- Ti₂HfSr₃O₉ (P4/mmm), at 16 GPa: r2SCAN meta-GGA (remark: doubtful) hole mass (harmonic mean over directions) 1.185 m_e